At the hybrid DFT (HSE06) level, LiMg4GaO6 (#12) shows a calculated direct band gap of 6.20 eV and a ρ_calc of 4.12 g/cm^3.
According to hybrid DFT (HSE06), zirconium nitride iodide (ZrNI) (#164) has a calculated direct band gap of 2.77 eV.